DFT results

At the HSE12s level, orthorhombic Pb4SnSe2Te3 (Imm2, No. 44) shows a calculated smallest valence-to-conduction band gap at the same k-point of 0.633 eV.
At the r2SCAN level, an ultrathin sheet of monoclinic SnPt2S2Se4 (C2/m, No. 12) (1-layer) shows a calculated smallest valence-to-conduction band gap at the same k-point of 2.048 eV.